1. Co₃H (cobalt hydride) in Immm, orthorhombic: r2SCAN meta-GGA largest atom-resolved magnetic moment 1.76 μB, net magnetization 1.76 T, absolute DOS spin polarization at EF 79 %, E(lowest non-FM order) − E(FM) 172 meV per magnetic atom
2. PN₂H in P2₁2₁2₁, orthorhombic: r2SCAN meta-GGA E_f -0.48 eV atom⁻¹
3. β-Mg₃As₂: HSE06 hybrid DFT calculated minimum direct band gap 1.77 eV; vs experiment: Mg3As2 (cubic, Ia-3): band gap 2.6 eV
4. Na₅Cu₄O₉ (sodium copper oxide) in C2/m, monoclinic: r2SCAN meta-GGA largest atom-resolved magnetic moment 0.82 μB, net magnetization 0.00 T, E(lowest non-FM order) − E(FM) -140 meV per magnetic atom
5. Li₂MgSnS₄ (lithium magnesium tin sulfide) in P4₁22, tetragonal: HSE06 with spin-orbit coupling calculated bandgap 2.29 eV
6. K₂MoCl₆ (potassium molybdenum chloride) in I4/mmm, tetragonal: r2SCAN meta-GGA E_f -1.69 eV atom⁻¹; vs experiment: K2MoCl6 (Fm-3m): formation enthalpy -1475 kJ/mol, or -1.699 eV/atom (single crystal, 298 K)
7. LiFeS₂ (lithium iron sulfide) in I-42d, tetragonal: r2SCAN meta-GGA largest atom-resolved magnetic moment 3.44 μB, net magnetization 0.00 T, E(lowest non-FM order) − E(FM) -490 meV per magnetic atom
8. B₂O₃ in C2, monoclinic: r2SCAN meta-GGA ρ 1.11 g/cm³, atomisation energy per atom 6.68 eV atom⁻¹; vs experiment: B2O3 (amorphous): density 1850 kg/m³; B2O3 (phase not stated): cohesive energy 6.18 eV per atom
9. CoSnC₄O₄Cl₃ in R3, rhombohedral: r2SCAN+rVV10 magnetic moment per atom 0.00 Bohr magnetons per atom
10. Ti₂ZnIn intermetallic in Fm-3m, cubic: r2SCAN meta-GGA calculated bandgap 0.00 eV
11. Sr₂HoOsO₆ (strontium holmium osmium oxide) in I4/m, tetragonal: r2SCAN meta-GGA E_f -2.77 eV atom⁻¹
12. Na3Fe2PdO6 in C2/m: r2SCAN+U ρ 4.86 g/cm³, energy above the convex hull of competing phases 44 meV per atom
13. Ca₂Ni₃ intermetallic in P-3m1, trigonal: r2SCAN meta-GGA E_f -0.09 eV atom⁻¹
14. SrV2O6 in Cmce: r2SCAN+rVV10 magnetic moment per atom 0.00 Bohr magnetons per atom
15. SrCaCu intermetallic in P2₁/m, monoclinic: r2SCAN meta-GGA average volume per atom 34.5 A^3/atom
16. α-AgF₂: rev-vdW-DF2 magnetic moment per atom 0.00 Bohr magnetons per atom